DFT results

Task: estimate the r2SCAN result for the (100) surface of La2WN3 in C2/m.
Answer: surface energy per unit area 0.94 J/m2

Q: What does DD-RSH-CAM with spin-orbit coupling give for GaGeSe in R-3m?
A: The computed band gap is 1.23 eV.

Task: estimate the r²SCAN+rVV10 result for Cs6MgO4 in P63mc.
Answer: average volume per atom 24.9 A^3/atom

Q: What does r2SCAN give for Sm2O2Te in I4/mmm?
A: The formation enthalpy is -3.23 eV per atom.